Task: estimate the r2SCAN result for an H atom (neighbours Ga at 1.75 Å (which has 4 O); nearest O at 2.03 and 2.21 Å) at interstitial H (charge 0; as H on metal; nearest metals Ga at 1.8 Å, Ga at 2.2 Å, Ga at 2.6 Å, Ga at 2.8 Å and Ga at 3.4 Å) in Ga2O3 in the amorphous state (remark: a learned potential made the glass; this form is never the stable one in HSE06).
Answer: isotropic ¹H hyperfine coupling 943 MHz, principal ¹H hyperfine value (smallest in size) 935 MHz, principal ¹H hyperfine value (middle in size) 943 MHz and principal ¹H hyperfine value (largest in size) 951 MHz

Task: estimate the HSE06 on r2SCAN geometries result for an H atom (neighbours Zn at 1.62 Å (which has 2 O); nearest O at 2.93 and 2.94 Å; H at 1.80 Å) with the most spin in its sphere at an O vacancy holding two H (charge +1; as two H on metals; the missing O was bonded to 1 Ga and 2 Zn; nearest metals Zn at 1.7 Å, Zn at 2.6 Å, Ga at 3.5 Å, Zn at 3.5 Å and Zn at 3.5 Å) in amorphous InGaZnO4 (remark: a learned potential made the glass; this form is never the stable one in HSE06).
Answer: isotropic ¹H hyperfine coupling 751 MHz, principal ¹H hyperfine value (smallest in size) 747 MHz, principal ¹H hyperfine value (middle in size) 750 MHz and principal ¹H hyperfine value (largest in size) 756 MHz